DFT results

amorphous Si₃₃.₂B₈.₃O₁₈.₂N₄₀.₄ by r2SCAN with HSE06's shift (remark: a learned potential made the glass) -> calculated Tauc gap 4.764 eV, refractive index at 633 nm 1.872
amorphous Ta₂₄.₇Al₅.₄O₆₉.₉ by r2SCAN+rVV10 (remark: a learned potential made the glass) -> electronic dielectric constant 3.99, static dielectric constant 17.7
amorphous GeTeS (atomic ratio Ge:Te:S = 26:16:58) by r2SCAN+rVV10 (remark: a learned potential made the glass) -> harmonic heat capacity (500 K) 0.413 J/(g K), harmonic heat capacity (600 K) 0.418 J/(g K)
amorphous Si₂₅.₉Ca₁₀.₉B₅O₃₄.₄N₂₃.₉ by r2SCAN+rVV10 (remark: a learned potential made the glass) -> mean bond length 1.934 Å, formation energy -2.236 eV/atom